## orthorhombic ordered Hf0.5Ti0.5NiSi (space group Amm2, #38)
optB86b-vdW results
N(E) within ~0.2 eV of EF: 0.578 states/eV per atom

## A15 V3Ga
GGA-PBEsol results
remark: doubtful
total magnetic moment per atom: 0.05 μ_B/atom

## orthorhombic In2B3N4As (space group Imm2, #44), +1.5% biaxial strain parallel to (001)
r2SCAN+D3(BJ) results
theoretical energy gap: 0.00 eV

## Sc2Ni11AuIn2 (space group I4/mmm)
r2SCAN meta-GGA results
N(E) within ~0.4 eV of EF: 0.658 states/eV per atom
spin polarisation of the electronic states near the Fermi level: -43.51 %
largest local magnetic moment (spin contribution): 0.309 Bohr magnetons